Calculated properties

AuAlS2 (gold aluminum sulfide) in C2/c, +0.75% biaxial strain parallel to (001) | PBEsol (remark: doubtful) | relative permittivity ε_r (electronic contribution, averaged over directions): 9.168 | polarization-averaged long-wavelength refractive index: 3.028
ZnSe (zinc selenide) in R3m | DSH | calculated lowest direct bandgap: 2.936 eV [lab value: ZnSe (F-43m): band gap 2.8 eV (bulk)]
Pt-Au compound PtAu2 in Cmcm | LDA (remark: doubtful: it includes the strain energy of another functional's geometry) | formation enthalpy: 0.09 eV/atom
SrSc2O4 (strontium scandium oxide) in Cmcm | LDA (remark: doubtful: it includes the strain energy of another functional's geometry) | formation enthalpy: -3.74 eV/atom
chalcopyrite CuGaS2, +1.5% biaxial strain parallel to (001) | PBEsol | strain-induced change in total energy: 2.580 meV/atom | average in-plane normal stress (+ tensile, − compressive): 1.493 GPa
CaMg2BiAs (calcium magnesium bismuth arsenide) in P3m1 | HSE06 | calculated lowest direct bandgap: 1.177 eV
Cr-Ta compound Cr5Ta in P6/mmm | r2SCAN | calculated E_gap: 0.00 eV
BaNi2Ti2O7 (barium nickel titanium oxide) in I4/mmm | MS0 (remark: not the ground state) | total magnetic moment per atom: 0.33 μB per atom
Mg3NSb in Pm-3m, at 2 GPa | r2SCAN | min. optical phonon freq. at Γ (imag. as negative): 163.4 cm-1 | lattice thermal conductivity (κ_xx + κ_yy + κ_zz)/3 at room temperature: 10.15 W m⁻¹ K⁻¹ | orientation-averaged phonon thermal conductivity at room temperature for isotopically pure material: 10.47 W m⁻¹ K⁻¹
TiPtS2Se2 in P-3m1, at a pressure of 3 GPa | r2SCAN+D3(BJ) | calculated E_gap: 0.00 eV
K2PbBr4 (potassium lead bromide) in C2/m | LDA | volume per atom: 32.4 Å3/atom
Mn5Fe3 in R32 | r2SCAN (remark: doubtful) | volume per atom: 13.0 Å3/atom